r2SCAN+rVV10 predicts that Sc-substituted GaN in the layered hexagonal phase, kept flat, with Sc at 50% cation-site occupancy (clamped to the wurtzite phase's (0001) plane at 0% biaxial strain, one quasi-random Ga24Sc24N48 cell) has an ECN of Ga of 3.3, a mean bond distance of Ga to its bonded neighbours of 1.907 angstrom, an ECN of Sc of 4.3, a mean bond distance of Sc to its bonded neighbours of 2.075 angstrom, an ECN of N of 3.6 and a mean bond distance of N to its bonded neighbours of 1.981 angstrom. r2SCAN+rVV10 gives wurtzite GaN with 33.3% Mg and 16.7% Ta on the cation sublattice (stress-free, one quasi-random Ga24Mg16Ta8N48 cell) an ECN of Ga of 3.8, a mean bond distance of Ga to its bonded neighbours of 1.951 angstrom, an ECN of Ta of 3.9, a mean bond distance of Ta to its bonded neighbours of 1.948 angstrom, an ECN of Mg of 3.9 and a mean bond distance of Mg to its bonded neighbours of 2.054 angstrom. r2SCAN+rVV10 gives rocksalt-structured GaN with substitutional Er at a cation fraction of 50% (stress-free, one quasi-random Ga24Er24N48 cell) an ECN of Ga of 4.1, a mean bond distance of Ga to its bonded neighbours of 2.061 angstrom, an ECN of Er of 5.7, a mean bond distance of Er to its bonded neighbours of 2.355 angstrom, an ECN of N of 4.5 and a mean bond distance of N to its bonded neighbours of 2.183 angstrom. r2SCAN+rVV10 predicts that layered hexagonal phase of GaN containing calcium at 25% and zirconium at 25% of the cation sites, constrained to stay flat (stress-free, one quasi-random Ga24Ca12Zr12N48 cell) has an ECN of Ga of 3.7, a mean bond distance of Ga to its bonded neighbours of 1.994 angstrom, an ECN of Ca of 4.7, a mean bond distance of Ca to its bonded neighbours of 2.332 angstrom, an ECN of Zr of 4.4 and a mean bond distance of Zr to its bonded neighbours of 2.123 angstrom.